DFT results

| Formula | System | Theory | Remark | ZPE-corrected minus uncorrected reaction energy (both measured from the free gas and the empty glass) [eV] |
|---|---|---|---|---|
| amorphous SrTiO3 | reaction Sr-O + HCl → Sr-Cl + H-O of one molecule with one Sr-O bond, at one 2.48 Å bond picked for a low transition state, with the attacked Sr bonded to 7 O, and the leaving O to 1 Ti and 3 Sr at angles of 96°, 98° and 156° to the bond | r2SCAN+rVV10 | a learned potential made the glass; other bonds change too; the molecule falls apart with no barrier; the attacked bond doesn't fully break | 0.14 |